Computed values

Task: estimate the HSE06 result for an Al(Ti) center in rutile TiO2 (spin state with total moment 2 μB for defect charge +1 and 1 μB for defect charge 0) (remark: depends on the cell's size; the host itself traps this carrier about as well).
Answer: (+/0) level relative to the valence band maximum 0.34 eV and (+/0) level's depth below the conduction band minimum 3.08 eV

Task: estimate the HSE06 ΔSCF on r2SCAN+rVV10 geometries result for a C atom (in C2H3O2; bonded to 2 O and C) of reacted acetic acid (split into C2H3O2 (on Si) and H (on N)) on bare (10-10) β-Si3N4 (surface coverage 0.76 nm⁻²) (remark: its lab check passed, but had no case like this; other products may be lower; less sure, as electrons probably drifted into a level that the hole pulls down).
Answer: C 1s BE (vs. E_vac of the adsorbate-free surface, one-point calibration to experiment) 295.41 eV

Q: What does DD-PBE0 on HSE06 geometries give for a nearest-neighbor W(Hf)–La(Hf) pair in HfZrO4 (Pc, No. 7) (polar orthorhombic phase, Hf and Zr in alternate (001) planes, charge -2, spin 3/2, about C1 symmetry, nucleus: Zr with 7 O at 2.05 to 2.31 Å, 3.46 Å from the atom with the most spin) (remark: hardly checked against measurements for such a metal; the isotropic part is numerically unsure by about 3 MHz; the isotropic part lacks core polarization)?
A: The ⁹¹Zr Fermi contact term A_iso is -6.06 MHz.

Task: estimate the HSE06 result for an N vacancy near the interface of Si3N4 on polar GaN surfaces (1.4 Å deep in GaN, interface 1, Ga-face (0001) GaN/Si3N4) (remark: one site in one model; shallow levels aren't counted; a lower state of another sort isn't counted).
Answer: stable charge state q at EF = EV (GaN) 3 e and equilibrium charge state with EF at the conduction band edge of GaN -1 e

Task: estimate the transition-state theory with Eckart tunneling on ωB97M-V//ωB97X-D3(BJ) result for the formation of V(BCl2O)Cl4 from VOCl3 and BCl3 via gas-phase addition (remark: not checked against measurements; may be far slower at low pressure).
Answer: log10 P_rxn (per collision, T = 100 °C, high-pressure limit) -15.9, log10 P_rxn (per collision, T = 200 °C, high-pressure limit) -13.9, log10 P_rxn (per collision, T = 300 °C, high-pressure limit) -12.5 and log10 P_rxn (per collision, T = 400 °C, high-pressure limit) -11.5

Task: estimate the rev-vdW-DF2 with spin-orbit coupling result for a 4-layer stack of GaSe in AbbA BccB CaaC AccA stacking (sites lettered from the bottom, anions in capitals) (remark: not checked against measurements).
Answer: VBM relative to the vacuum level above (at 0.11 of the way from Γ to K) -5.425 eV, wavefunction weight on layer 1 from the bottom at the valence band edge Ev 14 %, wavefunction weight on layer 2 from the bottom at the valence band edge Ev 35 %, wavefunction weight on layer 3 from the bottom at the valence band edge Ev 36 %, wavefunction weight on layer 4 from the bottom at the valence band edge Ev 15 % and vacuum-aligned CBM at the Gamma point (top-side vacuum reference) -4.416 eV

Task: estimate the ωB97X-D3(BJ) result for gaseous ScH(tBu)2⁺ (doublet, cation of: bis(tert-butyl)hydridoscandium).
Answer: Sc Hirshfeld charge 0.52 e, Hirshfeld charge on the terminal H atom bonded to the central Sc -0.22 e, least positive Hirshfeld charge on one tert-butyl ligand 0.14 e, most positive Hirshfeld charge on one tert-butyl ligand 0.56 e, Hirshfeld atomic spin population of scandium 0.12 and Hirshfeld spin on the terminal H bound directly to the central Sc 0.00

Q: What does r2SCAN give for an O atom (bonded to 3 Ga at 1.85 to 2.09 Å) in am-Ga2O3 (pristine, quenched model 6) (remark: such values missed their lab check; a learned potential made the glass)?
A: The C_Q (e²qQ/h) of ¹⁷O is 5.95 MHz and the EFG asymmetry parameter η is 0.28.

Task: estimate the rev-vdW-DF2 result for the reaction Ni(CH2CHCH2)(Cp)* → Ni(CH2CHCH2)* + (Cp)* on Si-terminated NiSi2(111) precovered with 7.8 Cl per nm² (1.15 nm² cell) (remark: this method missed its lab check on clean surfaces' barriers; the surface itself rearranges; the layer rearranges into a higher form than its reference, and a lower one may exist; DFT didn't follow the whole path; it binds differently on the clean surface; the clean surface's value is doubtful).
Answer: transition-state energy relative to that on the clean surface, both referenced to the gas phase 3.24 eV

Task: estimate the rev-vdW-DF2 result for the reaction Ru(acac)3* → Ru(CH3C(O)CHC(CH2)O)(acac)2* + H* on Ru(0001) precovered with 5.7 NH per nm² (1.59 nm² cell, acac: acetylacetonate).
Answer: ZPE correction to the forward barrier -0.12 eV

Q: What does PBEsol give for a 4-atom Cu cluster on Si(100)-(2×1), with one Cl on each dimer atom (lowest form found, unreacted with the surface) (remark: the same calculation in r2SCAN+rVV10 missed its lab check; an atom lies within the surface; rests on an intact structure that is metastable against reacting with the surface)?
A: The energy to split into supported clusters of 2 and 2 atoms is 0.84 eV.

Q: What does DD-r2SCAN give for a nearest-neighbor H(i)–Ti(Hf) pair in monoclinic HfO2 (P21/c, No. 14) (net magnetization 1 μB (q = 0), 0 μB (q = -1), metastable geometry for q = 0) (remark: one charge is never the lowest (negative U); a lower electronic state was found; such values missed their lab check)?
A: The relaxation energy in charge state 0, from the equilibrium geometry of charge state -1 is 3.40 eV and the relaxation energy in charge state -1, from the equilibrium geometry of charge state 0 is 2.55 eV.

Q: What does rev-vdW-DF2 give for BH2 on Pt(111) (remark: this method missed its lab check; some starts fell apart, so it may be short-lived)?
A: The E_f (vs. BH3(g), H2(g)) is -2.07 eV.

Q: What does r2SCAN ΔSCF on r2SCAN+rVV10 geometries give for a C atom (bonded to 3 H and C; one of 2 alike) of intact adsorbed GaMe2(OiPr) on SiO2(101) (α-cristobalite, single SiOH: 4.9 nm⁻²) (surface coverage 0.61 nm⁻²) (remark: not checked against measurements)?
A: The core-level C 1s binding-energy shift (relative to C bonded to 3 H and C in gaseous GaMe2(OiPr), a mean over 2 such atoms) is -0.10 eV, the initial-state part of the C 1s shift (relative to C bonded to 3 H and C in gaseous GaMe2(OiPr), a mean over 2 such atoms) is 0.53 eV and the final-state (screening) part of the C 1s shift (relative to C bonded to 3 H and C in gaseous GaMe2(OiPr), a mean over 2 such atoms) is -0.63 eV.

Task: estimate the r2SCAN+rVV10//rev-vdW-DF2 result for the elementary step cyclo[CH(O)CHCHCHCH]* + O* -> cyclo[CCHCH(O)CHCH]* + OH* on the Ir(100) surface (remark: not checked against measurements).
Answer: reaction energy relative to isolated adsorbed species, without coadsorbate interactions 0.23 eV

Task: estimate the r2SCAN result for Ia-3 In2O3 containing 1.9×10²¹ P atoms/cm³ in place of 6.25% of the In atoms (ordered neutral dopants, site coordinated by 6 O, undoped-host r2SCAN lattice, point symmetry 2) (remark: not checked against measurements; the host is distorted throughout the cell).
Answer: average bond length around P 1.998 Å, smallest first-neighbour distance around phosphorus 1.552 Å, longest bond distance from P to its first coordination shell 2.856 Å, deviation of the phosphorus position from the ideal site 0.49 Å, mean radius R1 of the replaced atom's first coordination shell in the dopant-free host 2.189 Å and average linear lattice strain if the cell were allowed to relax 0.360 %

Q: What does r2SCAN on r2SCAN+rVV10 geometries give for the reaction Mg-O + NH3 → Mg-NH2 + H-O of one molecule with one Mg-O bond in amorphous CaMgSi2O6 (at one 1.97 Å bond picked for a low product, with the attacked Mg bonded to 4 O, and the leaving O to 1 Si and 2 Mg at angles of 112° and 125° to the bond) (remark: not checked against measurements; a learned potential made the glass; other bonds change too; the search is unsure in glasses with a metal)?
A: The energy of the molecular precursor state relative to the gas-phase molecule plus the empty glass is -0.20 eV.

Q: What does r2SCAN ΔSCF on r2SCAN+rVV10 geometries give for an N atom (bonded to 2 C and Sn; one of 2 alike) of intact adsorbed Sn(NMe2)4 on clean monoclinic ZrO2(-111) surface (surface coverage 0.75 nm⁻²) (remark: not checked against measurements)?
A: The nitrogen 1s binding energy minus that of nitrogen bonded to 2 carbon atoms and one tin atom in gaseous Sn(NMe2)4 is -1.06 eV, the initial-state shift ΔE_init(N 1s) relative to N bonded to 2 C and Sn in a free Sn(NMe2)4 molecule is -0.16 eV and the ΔEFS, final-state part of the N 1s CLS referenced to N bound to 2 C and Sn in gaseous Sn(N(CH3)2)4 is -0.90 eV.

Q: What does PBEsol give for a free-standing 1.7 nm thick (10-10) film of Co (P63/mmc) (16 atomic layers, both faces Co-terminated and cut 0.71 Å above the next layer, 300 K, current along [0001]) (remark: not checked against measurements)?
A: The ballistic conductance per unit width is 23.5 G₀/nm, the ballistic conductance per unit area is 1.07 ×10¹⁵ S/m², the (G_bal/A)/(G_bal/A)_bulk is 0.771, the electrical conductivity normalized to the bulk value for the same constant relaxation time is 0.653 and the majority-spin ballistic conductance fraction G_maj/(G_maj + G_min) is 34 %.

Q: What does RPBE//rev-vdW-DF2 give for the reaction of adsorbed Al(CH3) with adsorbed H to form adsorbed Al and adsorbed CH4 on Rh(100)?
A: The activation energy Ea (reference: reactants adsorbed separately) is 1.50 eV.

Q: What does harmonic transition-state theory on RPBE//rev-vdW-DF2 give for the reaction CH3C(O)CHC(CH2)O* → CH3C(O)CHCCH2* + O* on Si-terminated PtSi(011) (axes b < a < c) precovered with 15.8 Si per nm² (1.58 nm² cell) (remark: the surface itself rearranges; the layer rearranges into a higher form than its reference, and a lower one may exist; the search may have missed a lower arrangement of the layer; the barrier may be too low, as DFT didn't follow the whole path)?
A: The base-10 logarithm of the forward reaction rate constant in s⁻¹ at 200 °C is 7.9, the base-10 logarithm of the forward reaction rate constant in s⁻¹ at 300 °C is 8.9, the base-10 logarithm of the forward reaction rate constant in s⁻¹ at 400 °C is 9.7 and the log10 of the reverse reaction rate per site in s⁻¹ at unit coverages and 300 °C is 5.0.

Q: What does rev-vdW-DF2 give for an ordered monolayer of the carboxylic acid C7H5F9O2 (R-COOH → RCOO* + H*, R = 1H,1H,2H,2H-perfluorohexyl, H* on a surface anion) on bare rutile SnO2(110) (2.33 molecules per nm², 1 per cell) (remark: sensitive to the slab's thickness)?
A: The n(gauche) for the tail bonds is 0 per cell, the average number of bonds anchoring the adsorbate to the surface is 2 per molecule and the bond length ⟨r(O_mol–Sn_surf)⟩ is 2.17 Å.

Task: estimate the r2SCAN result for cleavage fracture on a (100) plane decorated with In_Mo substitutional defects in Mo (Im-3m, No. 229) (Γ_In = 2.52 nm⁻² (1 per 4 primitive 2D cells), cell charge q = 0, cleaved between atomic planes spaced by 1.58 Å) (remark: not checked against measurements; r2SCAN probably overstates the clean faces' magnetism).
Answer: relaxed W_sep (total for the two surfaces) 5.62 J/m2

Q: What does BEEF-vdW on rescaled rev-vdW-DF2 geometries give for subsurface N_i at the Al-terminated γ-TiAl(110) surface (indices of the four-atom cell, 1.5 N atoms/nm², most stable site 2.15 to 5 Å deep) (remark: the same calculation in rev-vdW-DF2 missed its lab check on pure metals)?
A: The nitrogen absorption energy (gas reference: NH3 minus 3/2 H2, negative for exothermic uptake) is -0.95 eV and the energy relative to the adsorbed state N* is 0.08 eV.

Q: What does r2SCAN+rVV10 give for the band of the bend of CH bonded to two C and two W (mixed with the bend of CH bonded to two C and three W; the 4th highest in wavenumber of 5 such; one mode per cell) at the reacting site after the step RuCp2 → Ru(C5H5)* + C5H5* on clean (110) surface of tungsten (1.1 nm² surface cell) (remark: not checked against measurements; the product may have lower forms)?
A: The infrared band strength per cell for out-of-plane polarisation is 3.6 km/mol.

Q: What does r2SCAN+rVV10 give for a perovskite CaTiO3 supercell of 8 formula units with 1 Ti replaced by Ga and another 1 by Ta (lowest-energy configuration found, zero stress, space group P1) (remark: not checked against measurements)?
A: The average bond length at the Ca sites is 2.461 Å, the min. Ca bond length is 2.296 Å, the Ca-site ECoN is 7.6, the maximum Ca displacement from the ideal position is 0.30 Å, the average bond length at the Ti sites is 1.954 Å and the min. Ti bond length is 1.887 Å.

Q: What does LC-ωPBE-D3(BJ)/SMD//B3LYP-D4 give for the Si(SiH3)(SnH3)(OH)-SiH3 + H2O2 reaction in water (Si-Si bond oxidation, SiGeSn cluster model) (with 3 extra water molecules treated explicitly, 1 mol L⁻¹ etchant, oxidation via a multistep mechanism) (remark: this method missed its lab check)?
A: The ΔGRC relative to isolated reactants (T = 25 °C) is 23.8 kJ/mol, the G_rel of the Si–O bond-forming, H-transfer transition state TS1 (25 °C, zero at separated reactants) is 71.6 kJ/mol, the free energy ΔG of the reaction intermediate referenced to infinitely separated reactants (adduct, 25 °C) is 80.8 kJ/mol, the G(TS2) − G(separated reactants) at 25 °C (TS2: Si–O formation, Si–Si and O–O cleavage, 2 H transfers) is 137.8 kJ/mol and the G(product complex) − G(separated reactants) at 25 °C is -488.7 kJ/mol.

Q: What does LAK ΔSCF on r2SCAN geometries give for a Ga atom (neighbours O at 1.81, 1.82, 1.82 and 1.85 Å; nearest metal Zn at 3.14 Å) in amorphous Ga-Zn-O with Ga:Zn = 2:1 (pristine, quenched model 5) (remark: not checked against measurements; a learned potential made the glass)?
A: The ΔBE(Ga 2p) relative to the Ga mean in the defect-free film is -0.30 eV.

Q: What does r2SCAN give for a Zn atom (neighbours O at 1.93, 1.93, 2.06 and 2.15 Å; nearest metal Ga at 3.09 Å; 2.27 Å from the defect) at an O vacancy (charge +2; the missing O was bonded to 3 Ga and 1 Zn; nearest metals Zn at 2.3 Å, Ga at 2.4 Å, Ga at 2.5 Å, Ga at 2.6 Å and Ga at 3.2 Å) in amorphous Ga-Zn-O with Ga:Zn = 5:1 (remark: such values missed their lab check; a learned potential made the glass; includes a lasting rearrangement of the glass)?
A: The ⁶⁷Zn NQCC (C_Q) is -26.3 MHz and the EFG asymmetry parameter η is 0.44.

Task: estimate the HSE06 result for Sb on N's site in wurtzite AlN (P63mc) (charge +2, spin 1, about Cs symmetry, nucleus: Al with 3 N at 1.83 to 1.86 Å and 1 Sb at 2.48 Å, 2.48 Å from the atom with the most spin, mean of 2 alike) (remark: the isotropic part lacks core polarization).
Answer: aluminum-27 A-tensor principal value closest to zero -4.93 MHz, aluminum-27 A-tensor principal value ranked second by magnitude -5.25 MHz and largest-magnitude principal value of the ²⁷Al hyperfine tensor 12.5 MHz

Q: What does rev-vdW-DF2 give for solid Sn(C16H36N3O)2 (C16H36N3O has SMILES CC(C)(C)NCC([O-])(CNC(C)(C)C)CNC(C)(C)C) (molecular solid, P21/c, 4 f.u. per primitive cell)?
A: The density is 1.178 g/cc and the unit cell dimension along the unique axis is 15.479 Å.

Task: estimate the RPBE on r2SCAN geometries result for vacancy-mediated migration of iridium in RuAl (Pm-3m, No. 221) (on the Ru sublattice, in a pair with one Ru vacancy) (remark: not checked against measurements; activation energies built on it missed their lab check).
Answer: barrier to long-range 3D migration 2.41 eV and peak energy of the highest impurity–vacancy exchange step, measured from the most strongly bound impurity–vacancy pair 2.41 eV